Simulation summary

crystal & space group & system & method & remark & result \\
\hline
a-Ga-Zn-O (cation ratio Ga:Zn = 1:5) & - & O atom (neighbours Ga at 1.83 Å (which has 4 O), Zn at 1.91 Å (4 O), Zn at 1.94 Å (4 O)), melt-quench model no. 5, without defects, 1 eV smearing, energy calibration from the experimental ZnO peak position & LAK with a full core hole on r2SCAN geometries & such values missed their lab check; a learned potential made the glass & O K-edge absorption threshold (taken at a cross-section of 0.25 Mb) 531.84 eV; centre of gravity of the oxygen K-edge X-ray absorption spectrum over 528–548 eV 538.69 eV; O K-edge XAS peak position (1st of 3 peaks) 533.6 eV; O K-edge absorption peak energy (2nd of 3 peaks) 537.3 eV; O K-edge absorption peak energy (3rd of 3 peaks) 543.0 eV \\
C & Fd-3m & Os on C's site, charge +1, spin 1/2, about D2d symmetry, nucleus: C with 4 C at 1.52 to 1.56 Å, 2.58 Å from the atom with the most spin, mean of 4 alike & r2SCAN on HSE06 geometries & another electronic state than HSE06's; in a test radical the isotropic part was over 25% off the all-electron value & A$_{iso}$(¹³C) -0.83 MHz; ¹³C anisotropic hyperfine parameter b (A∥ = a + 2b) 0.88 MHz \\
polar orthorhombic HfO$_{2}$ & Pca2$_{1}$, no. 29 & defect pair of aluminum substituting for hafnium and nitrogen substituting for oxygen, defect charge +3, O site with CN = 3, C1 point symmetry & PBEsol at r2SCAN's lattice & - & interatomic distance d_N–O from the defect N, averaged over 2 adjacent O atoms 1.348 angstrom; interatomic distance d_Al–O from the defect Al, averaged over 3 adjacent O atoms 1.834 angstrom \\
bare GaN(10$\bar{1}$0) surface & - & ordered monolayer of the carboxylic acid C12H22O2 (R-COOH → RCOO* + H*, R = undec-10-enyl, H* on a surface anion), Γ = 2.43 molecules nm⁻², 2/cell & rev-vdW-DF2 & this kind of calculation missed its lab check & height of the monolayer's topmost atom above that of the uncoated surface, excluding hydrogen atoms 8.4 angstrom \\
ZrF$_{4}$ in amorphous form & - & reaction Zr(NMe2)2* + F* + HNMe2(g) → Zr(NMe2)3* + HF(g) at a top Zr atom (originally bonded to 6 F), simulation cell with a 1.39 nm² cross-section parallel to the surface & HSE06-D3(BJ)//r2SCAN+rVV10 & not checked against measurements; a state may be metastable; one site of one small amorphous model & ΔE of ligand uptake 1.16 eV \\
a-In-Ga-O (cation ratio In:Ga = 1:2) & - & O atom (of a hydroxyl; neighbours Ga at 1.87 Å (which has 4 O), Ga at 1.96 Å (6 O); H at 0.976 Å; 0.98 Å from the defect) at interstitial H (charge +1; as a hydroxyl; nearest metals Ga at 2.4 Å, Ga at 2.5 Å, In at 3.0 Å, Ga at 3.2 Å and Ga at 3.3 Å) & LAK on r2SCAN geometries & such values missed their lab check; a learned potential made the glass; includes a lasting rearrangement of the glass & nuclear quadrupole coupling constant C_Q of ¹⁷O 6.56 MHz; EFG asymmetry parameter η 0.79 \\
bare β-Ga2O3(010) & - & reaction GaCl3(N2H4)* + N2H4(g) → GaCl3(N2H4)2* at a top Ga atom (originally bonded to 3 O), 1.37 nm² cell & ωB97M-V//r2SCAN+rVV10 & not checked against measurements; a state may be metastable; the surface is metastable, as it has a lower form & ΔE of ligand uptake -1.28 eV \\
single antimony adatom on a bare TaC(100) surface & - & - & transition-state theory on r2SCAN+rVV10 & this method missed its lab check on barriers & per-path rate constant for hopping in the lowest-barrier direction at 25 °C 3.6e-05 s⁻¹; per-path rate constant for hopping in the lowest-barrier direction at 100 °C 0.073 s⁻¹; per-path rate constant for hopping in the lowest-barrier direction at 250 °C 430 s⁻¹; per-path rate constant for hopping in the lowest-barrier direction at 400 °C 53000 s⁻¹ \\
the aqueous cleavage of the Ga-O bond of Ga(OH)F(H2O)-OGa(OH)2(H2O) (a cluster model of Ga2O3) by acid hydrolysis with H3O⁺ & - & 3 further explicit waters, etchant at 1 mol/L, hydrolysis & ωB97M-V/SMD//B3LYP-D4 & this method missed its lab check; includes the metal's uptake of water; the metal may hold too few waters; forms with a further bridge, which can be much lower, were left out & E$_{el}$(reactant complex) − E$_{el}$(separated reactants) -128.2 kJ mol⁻¹; relative electronic energy of the Ga–O cleavage transition state (separated reactants as zero) -76.7 kJ mol⁻¹; electronic energy of the post-reaction complex with respect to the separated reactants -105.8 kJ mol⁻¹ \\
gaseous IrO2I2 & - & name: diiododioxoiridium & G0W0@ωB97X-D3(BJ)//ωB97X-D3(BJ) & not checked against measurements & BE of occupied level 7 (levels counted from the highest, degeneracies grouped) 11.7 eV; BE of occupied level 8 (levels counted from the highest, degeneracies grouped) 12.1 eV; BE of occupied level 9 (levels counted from the highest, degeneracies grouped) 12.2 eV; BE of occupied level 10 (levels counted from the highest, degeneracies grouped) 12.6 eV; BE of occupied level 11 (levels counted from the highest, degeneracies grouped) 12.6 eV; BE of occupied level 12 (levels counted from the highest, degeneracies grouped) 13.2 eV \\
solid Pb(C4H10NS)2 (C4H10NS has SMILES CN(C)CC[S-]) & - & molecular crystal, space group P212121, 4 formula units per primitive cell, an ordered model of a disordered crystal & rev-vdW-DF2 & this method missed its lab check on differences between like compounds; melting and decomposition are ignored; this method overstates metal-organics' vapor pressures, on average over tenfold; this functional's sublimation energies depend on the pseudopotentials & log10 vapour pressure (Pa) at 25 °C -5.4; log10 vapour pressure (Pa) at 125 °C 0.0; log10 vapour pressure (Pa) at 175 °C 1.8; log10 vapour pressure (Pa) at 225 °C 3.3; sublimation point at 1 Torr 457 K \\
hexagonal Si & P6$_{3}$/mmc, no. 194 & hexagonal-diamond structure, in tension along [10-10], other stresses relaxed & r2SCAN & - & strain energy at 1% tensile strain 1.1 meV per atom; strain energy at 2.5% tensile strain 7.0 meV per atom; strain energy at 5% tensile strain 27.4 meV per atom; strain energy at 7.5% tensile strain 59.8 meV per atom; strain energy at 10% tensile strain 102.8 meV per atom; strain energy at 12.5% tensile strain 154.1 meV per atom \\
amorphous In-Ga oxide (In:Ga = 2:1) & - & O atom (bonded to 3 In and 1 Ga; 3.23 Å from the defect) at an O vacancy holding one H (charge +1; as H on metal; the missing O was bonded to 2 In and 2 Ga; nearest metals Ga at 1.8 Å, In at 2.2 Å, Ga at 2.3 Å, In at 2.4 Å and Ga at 3.4 Å) & r2SCAN & such values missed their lab check; a learned potential made the glass; the structure isn't a minimum in HSE06 & nuclear quadrupole coupling constant C_Q of ¹⁷O -2.89 MHz; EFG asymmetry parameter η 0.46 \\
ZnO & - & platinum substituting for zinc, net spin moment: 0 μB for charge 0, 1 μB for charge -1, metastable defect configuration for charge 0 & r2SCAN & one charge would lose its carrier to a band; this method missed its lab check & acceptor ionization energy (0/-1) 1.27 eV; charge-state transition level (0/-1) under the CBM -0.01 eV \\
(111)-oriented β-PbF$_{2}$ surface & - & reaction Pb* + 2 F* + HCl(g) → Pb vacancy + PbFCl(g) + HF(g) at a top Pb atom (originally bonded to 7 F), simulation cell with a 1.35 nm² cross-section parallel to the surface & RPBE//r2SCAN+rVV10 & r2SCAN+rVV10 missed its lab check on which materials etch; may include a rearrangement of the surface; the vacancy's form may be peculiar to r2SCAN+rVV10 & overall reaction energy per atom removed 2.57 eV \\
zinc-blende ZnS & F-43m & P on S's site, charge 0, D2d but nearly Td symmetry & PBEsol at r2SCAN's lattice & the cell may be too small; may depend on the cell's size and k-points & interatomic distance d_P–Zn from the defect P, averaged over 4 adjacent Zn atoms 2.308 angstrom \\
gaseous TiCl(OH) & - & name: chloro(hydroxo)titanium & G0W0@ωB97X-D3(BJ)//ωB97X-D3(BJ) & not checked against measurements & BE of occupied level 1 (levels counted from the highest, degeneracies grouped) 7.6 eV; BE of occupied level 2 (levels counted from the highest, degeneracies grouped) 9.0 eV; BE of occupied level 3 (levels counted from the highest, degeneracies grouped) 11.4 eV; BE of occupied level 4 (levels counted from the highest, degeneracies grouped) 12.1 eV; BE of occupied level 5 (levels counted from the highest, degeneracies grouped) 12.3 eV; BE of occupied level 6 (levels counted from the highest, degeneracies grouped) 17.1 eV \\
Ru(0001) (clean) & - & band of the skeletal bend at CH bonded to two C and N (mixed with the skeletal bend at N bonded to two C and Ru; rock of CH3 bonded to C; the 3rd highest in wavenumber of 3 such; one mode per cell) at the reacting site after the step SiH3(NiPr2) → SiH3* + NiPr2*, cell covering 1.0 square nanometres & rev-vdW-DF2 & such values missed their lab check in r2SCAN+rVV10; the product may have lower forms & harmonic frequency 298 cm^-1 \\
cuprite (Cu$_{2}$O) & - & zinc substituting for copper, charge -1, atom: O with 3 Cu at 1.83 to 1.88 Å and 1 Zn at 1.98 Å, 2.0 Å from the defect & r2SCAN & - & net Bader charge on O in the ground state -1.13 e; Δq$_{Bader}$(O) relative to the pristine bulk -0.03 e \\
corundum (Al$_{2}$O$_{3}$) & - & platinum substituting for aluminum, charge -1, spin 1, about C3 symmetry, nucleus: O with 4 Al at 1.85 to 1.99 Å, 4.8 Å from the atom with the most spin, mean of 3 alike & r2SCAN on HSE06 geometries & - & ¹⁷O quadrupole coupling constant 2.73 MHz; atomic spin population (Voronoi partitioning) 0.005 electrons \\
Ge & - & defect pair of a substitutional sulfur atom and a substitutional antimony atom, at the measured lattice, charge +1, atom: Sb with 3 Ge at 2.61 to 2.62 Å and 1 S at 3.31 Å, part of the defect & HSE06 ΔSCF on r2SCAN geometries & such values missed their lab check, which had only other elements; one k-point can split like atoms by about 0.3 eV & Sb 3d core-level binding energy shift relative to substitutional Sb on the Ge site in charge state +1 -0.81 eV \\
amorphous mixed oxide of indium, gallium and zinc in the atomic proportions 1:3:2 & - & O atom (neighbours Ga at 1.86 Å (which has 4 O), Ga at 1.90 Å (4 O), Zn at 2.08 Å (5 O); 2.82 Å from the defect) at an O vacancy holding one H (charge +1; as H on metal; the missing O was bonded to 2 Ga and 1 Zn; nearest metals Ga at 1.8 Å, Zn at 2.0 Å, Ga at 2.8 Å, Zn at 3.3 Å and Ga at 3.5 Å) & r2SCAN & not checked against measurements; a learned potential made the glass; includes a lasting rearrangement of the glass; without the cell's charged background, about 0.2 eV higher per unit of positive charge; with the core hole its sign may differ & initial-state ΔBE(O 1s) vs. the O mean in the defect-free film 0.10 eV; O 1s binding energy shift in the initial-state approximation, relative to the same atom without the defect -0.53 eV \\
3C-SiC & F-43m & N on C's site next to a vacancy of Si, 3C polytype, charge -1, spin 1, about C3v symmetry, nucleus: C with 4 Si at 1.87 to 1.91 Å, 2.97 Å from the atom with the most spin, mean of 3 alike & PBEsol on HSE06 geometries & - & A$_{iso}$(¹³C) 5.45 MHz; ¹³C anisotropic hyperfine parameter b (A∥ = a + 2b) 1.52 MHz; atomic spin population (Voronoi partitioning) 0.028 electrons \\
elementary step SiH$_{3}$Cl* → SiH$_{2}$Cl* + H* on Mo$_{3}$Si(110) (Si termination) with PF$_{3}$ pre-adsorbed at 3.7 per nm² & - & 1.35 nm² of surface per periodic cell & RPBE//rev-vdW-DF2 & not checked against measurements; the layer rearranges into a higher form than its reference, and a lower one may exist & energy change of the surface reaction, each species adsorbed on its own -0.10 eV \\